[optB88-vdW//r2SCAN+rVV10] clean copper (111) surface, reaction [C5H4N]* + Hf(OtBu)4 → OtBu* + [C5H4N]Hf(OtBu)3* (Hf(OtBu)4 = tetrakis(tert-butoxo)hafnium) at a full inhibitor layer of pyridine (bound by pyridine → C5H4N* + ½ H2; 4.7 per nm²), 1.48 nm² cell (remark: not checked against measurements; a surface atom is drawn up, over an unknown barrier; from a constrained structure, not a true saddle): transition-state energy relative to the separated reactants = 3.34 eV, transition-state energy relative to the adsorbed state = 4.51 eV
[optB88-vdW//r2SCAN+rVV10] a-TiO2 slab with 4.1 surface OH per nm², reaction O-[C6H11]* + MoO2Cl2 → O-MoOCl2(O[C6H11])* at a full inhibitor layer of 3-hexyne (bound by hexyne + H* → C6H11*; 2.7 per nm²), 1.46 nm² cell (remark: not checked against measurements; an unconfirmed saddle; one patch of a glass that a learned potential made): transition-state energy relative to the separated reactants = 0.30 eV, transition-state energy relative to the adsorbed state = 0.99 eV